First-principles data

PET-MAD-S 1.6 (machine-learned potential) gives ordered Hf0.5Zr0.5O2 (Pmmn, #59) (ε_biax = -2% in the (001) plane) a volume of 10.9 Å³/atom. PBEsol predicts that FePdB2 (Pmc21, #26) (in the unit cell of FeCoB2) (remark: doubtful) has a density of states within about 0.2 eV of the Fermi level of 0.167 states/eV per atom. PET-OMAD-S+D3(BJ) (machine-learned potential) gives AgAlCl2Br2 (Cm, #8) (remark: without LO-TO splitting) a top optical phonon of 389 cm-1. BLYP gives RuNbO4 (Cmmm, #65) (at 15 GPa) a net moment of 0.00 μB/atom. PBEsol predicts that ordered Hf0.5Ti0.5C (Pmmn, #59) has a density of states within about 0.2 eV of the Fermi level of 0.152 states/eV per atom. PBE gives SrCaNb2O6 (P4/mmm) (remark: doubtful) a density of states within about 0.2 eV of the Fermi level of 0.240 states/eV per atom. PBE predicts that Pb2CuIn (P4/mmm) has a density of states within about 0.2 eV of the Fermi level of 0.415 states/eV per atom and a mean Fermi velocity of 9.766 10⁵ m/s. HSE06 predicts that InAl2N3 (P-3m1, #164) has a calculated band gap of 2.62 eV. PET-OMAD-S+D3(BJ) (machine-learned potential) gives In5GaTe2Se4 (P3m1) (+3.6% biaxial strain in the (0001) plane) a volume of 29.4 Å³/atom. PBEsol predicts that CsTlIF2 (Imm2, #44) (remark: doubtful: it includes the strain energy of another functional's geometry) has an energy of formation of -1.78 eV/atom. Stillinger-Weber (force field) predicts that ordered Cd0.5Zn0.5S (P3m1, #156) (ε_biax = +1.2% in the (10-10) plane) has an energy relative to the unstrained cell of 2.799 meV/atom and a mean in-plane stress, positive in tension of 1.636 GPa. GFN1-xTB (tight binding) predicts that SbB7N8 (Pmm2) (on the lattice of AlB7N8) (remark: doubtful: it relaxed to a cell whose proportions differ from the given one's by over 8%) has a calculated band gap of 0.00 eV. PBEsol predicts that CrMnO4 (Cmmm) (-2.25% uniaxial strain along [100]) has a lattice constant a of 6.068 Å, a lattice constant b of 6.205 Å, a lattice constant c of 2.878 Å, a density of 5.238 g/cm³, a mean distance to the nearest neighbour of 1.861 Å and a shortest distance from O to its first shell of neighbours of 1.846 Å. PBE predicts that 2H-carborundum (starting prototype: wurtzite) has an energy relative to the R3m structure of 3.25 meV/atom. r²SCAN predicts that dirhodium trisulfide (R-3c, #167) (at 1.5 GPa) (remark: without LO-TO splitting) has a top optical phonon of 427 cm-1. PBEsol predicts that ordered PbHf0.5Ti0.5O3 (Pmm2, #25) (ε_biax = +0.5% in the (001) plane) has a longest distance from O to its first shell of neighbours of 2.211 Å and a strain normal to the (001) plane of -0.622 %. CHGNet 0.3.0 (machine-learned potential) predicts that β1-trinickel silicide has a bulk modulus of 217 GPa. PET-OMAD-S (machine-learned potential) gives chalcopyrite CuTlSe2 (ε_biax = -2.25% in the (110) plane) an energy relative to the unstrained cell of 7.096 meV/atom and a mean in-plane stress, positive in tension of -2.004 GPa. Stillinger-Weber (force field) gives ordered Cd0.625Hg0.375Te (Cm, #8) a lowest optical phonon at the zone centre (negative if imaginary) of 30.94 cm⁻¹. PBE predicts that Co2CrSi Heusler alloy has a density of states within about 0.2 eV of the Fermi level of 0.547 states/eV per atom, a mean Fermi velocity of 1.982 10⁵ m/s, a spin polarisation near the Fermi level of 99.80 %, a shear modulus (Hill average) of 95.93 GPa, a Young's modulus (Hill average) of 252.1 GPa and an elastic constant C11 of 293.2 GPa. LDA gives a freestanding sheet of ordered W0.5Mo0.5Se0.5Te1.5 (remark: doubtful) an electron affinity of 4.08 eV. PBEsol gives Ta3SbO10 (Pm, #6) (+0.8% [100] uniaxial strain) a volume of 16.7 Å³/atom. PET-MAD-S 1.6 (machine-learned potential) predicts that Sc2Ga (P63/mmc, #194) has a bulk modulus of 77 GPa. PBE predicts that GaAlSe3 (R3c, #161) (remark: without LO-TO splitting) has a top optical phonon of 296 cm-1.